Simulation summary

- tetragonal Nb₂Pt₉Au (space group P4/mmm), Ta substituting for Nb, 1 of 8 replaced: HSE06 (remark: doubtful: it includes the strain energy of another functional's geometry) substitution energy -0.34 eV
- rock-salt TmSb, (001) surface, 12.2 Å thin film: WC calculated band gap 0.00 eV
- orthorhombic HfTiRh₆In₄ (space group Amm2): MACE-MPA-0 (machine-learned potential) volume 16.7 Å³ per atom
- monoclinic NbMo₃S₇Se (space group Pm), Bi substituting for Mo (next to 6 S), 1 of 6 replaced: GFN1-xTB (tight binding) (remark: doubtful: it relaxed to a cell whose proportions differ from the given one's by over 8%) density of states within about 0.4 eV of the Fermi level 0.313 states/eV per atom
- monoclinic Mg₄Pd₉AuP₄ (space group Cm), closely spaced impurity pair: r2SCAN shortest distance between the two Au atoms 2.830 Å
- rhombohedral YHBrI (space group R3m), nanosheet, 3 monolayers: rev-vdW-DF2 (remark: doubtful) ionization energy 6.43 eV
- cubic V (space group Fd3̄m), (001) surface, 8.0 Å thin film: PET-MAD-S 1.6 (machine-learned potential) surface energy 2.92 J/m²; vs observed: V (bcc, Im-3m): mean surface energy 2.5 J/m²
- tetragonal La₂CuZn₄Al₃ (space group P4̄m2), neutral Zn monovacancy (site 2 of 3), 30-atom host supercell: r2SCAN density of states within about 0.4 eV of the Fermi level 0.508 states/eV per atom
- tetragonal MgSc₄Al₅ (space group P4/mmm), (110) surface, 4.5 Å thin film: r2SCAN surface energy 1.13 J/m²
- Be3N2 (space group P63/mmc), (10-10) surface, 4.9 Å film: r2SCAN surface energy 1.77 J/m²
- Pt5Al (space group P4/mmm): HSE06 density of states within about 0.2 eV of the Fermi level 0.762 states/eV per atom
- AgAlTe₂, film with its surfaces parallel to the (010) planes, ~9 Å thick ({110} of the parent cubic lattice), outermost Te replaced by Se: TM calculated band gap 1.18 eV
- monoclinic Al₂Ga₄Te₃S₃ (space group Cm): rSCAN calculated band gap 1.90 eV
- monoclinic NbVC (space group C2/m): PET-OMAD-S (machine-learned potential) (remark: doubtful: the cell is unstable against strain in DFT) shear modulus (Hill average) 90.54 GPa, Young's modulus (Hill average) 236.4 GPa, Poisson's ratio (Hill average) 0.306, longitudinal speed of sound in a polycrystal 6.796 km/s, transverse speed of sound in a polycrystal 3.596 km/s, elastic Debye temperature 518.1 K
- tetragonal Sc₅Co₄Sn (space group P4/mmm): PBEsol elastic constant C33 187.1 GPa, elastic constant C44 46.73 GPa, Poisson's ratio (Hill average) 0.297, longitudinal speed of sound in a polycrystal 5.481 km/s, transverse speed of sound in a polycrystal 2.947 km/s, elastic Debye temperature 388.6 K
- tetragonal LiYF₄: r2SCAN electron effective mass 0.64 electron masses
- trigonal Nb₂C (space group P3̄m1), Si substituting for C, 1 of 9 replaced: HSE06 substitution energy 3.40 eV
- trigonal HfSnS₂Te₂ (space group P3m1), neutral Te-on-S antisite (next to 3 Hf), 24-atom host supercell: r²SCAN+D3(BJ) mean outward shift of the defect site's first shell of neighbours 0.096 Å, largest shift of a host atom 0.116 Å
- tetragonal Na₂TlPS₄ (space group I4̄2m), (100) surface, 7.0 Å thin film: r²SCAN+rVV10 ionization energy 6.04 eV
- tetragonal Sr₄RuFe₃O₁₂ (space group P4/mmm), neutral B interstitial, 40-atom host supercell: r2SCAN (remark: doubtful) density of states within about 0.4 eV of the Fermi level 0.192 states/eV per atom, net spin moment of the cell 29 μB
- Sn6Ge3Si5 (space group Cm), Ga substituting for Sn (site 3 of 6), 1 in 18: SOGGA (remark: doubtful: it includes the strain energy of another functional's geometry) substitution energy -0.28 eV
- monoclinic MgCd₂O₃ (space group Cc): PET-OMAD-S (machine-learned potential) volume 14.6 Å³ per atom
- orthorhombic AgRhF₄ (space group Cmmm), Pd substituting for Rh, doped with 12.5% palladium: r²SCAN+rVV10 lattice constant a 7.400 Å, lattice constant b 7.445 Å, lattice constant c 3.135 Å, mean distance from the doped site to its 6 nearest neighbours 2.080 Å, change in volume per atom 0.028 %
- SrCa5Zn4 (space group P4/mmm), (110) surface, 10.4 Å film: HSE06 work function 2.96 eV
- cubic Zr₄Au₄Al₃Ga (space group P4̄3m): MACE-MPA-0 (machine-learned potential) volume 21.2 Å³ per atom
- cubic V₆AuSi (space group Pm3̄), neutral Si monovacancy, 32-atom host supercell: r2SCAN density of states within about 0.4 eV of the Fermi level 1.157 states/eV per atom, net spin moment of the cell 0.000 μB, largest spin moment on one atom 0.000 μB
- LaRh2P2 (space group P3221), neutral P interstitial, 30-atom cell, from the pure elements: r²SCAN+SOC (remark: doubtful: it includes the strain energy of another functional's geometry) formation energy 1.55 eV
- Pd6Ga8Al (space group R-3), neutral Ga vacancy (6-fold site), 30-atom cell, from the pure elements: r2SCAN formation energy 1.18 eV
- orthorhombic Ti₄NiAl₇ (space group Immm): HSEsol calculated band gap 0.00 eV
- tetragonal Ag₂Cu (space group P4/nmm), (100) surface, 9.9 Å thin film: PET-MAD-S 1.6 (machine-learned potential) surface energy 1.21 J/m²
- monoclinic ordered Cd₀.₆Zn₀.₄Te (space group Cm): PBEsol shear modulus (Hill average) 17.30 GPa, Young's modulus (Hill average) 45.93 GPa, highest zone-centre vibration of the computed cell 177.8 cm⁻¹, Poisson's ratio (Hill average) 0.328, longitudinal speed of sound in a polycrystal 3.402 km/s, transverse speed of sound in a polycrystal 1.723 km/s
- cubic SrReF₆ (space group Fm3̄m), (110) surface, 9.2 Å thin film: r²SCAN+rVV10 electron affinity 4.15 eV